Computed values

Zr2CSn MAX phase in P63/mmc, -1.5% biaxial strain in the (0001) plane
functional: DFT-r2SCAN
unit-cell edge length a: 3.329 Å
c: 14.81 Å
mass density: 7.320 g/cm³
nearest-neighbor distance averaged over all atoms: 2.502 Å
shortest bond length from Zr to its first coordination sphere: 2.302 Å
distance from Zr to its farthest first-shell neighbor: 2.302 Å
experimental value: unstrained Zr2CSn (211 MAX phase, P63/mmc): a = 3.358, c = 14.57 Å, density 7.16 g/cm³ (theoretical density from lattice parameters)

Si4GeC2Sn in Pm, +3% biaxial strain in the (100) plane
functional: DFT-PBEsol
unit-cell edge length a: 5.921 Å
lattice parameter b: 3.415 Å
c: 6.604 Å
mass density: 4.075 g/cm³
nearest-neighbor distance averaged over all atoms: 1.988 Å
shortest bond length from Sn to its first coordination sphere: 2.227 Å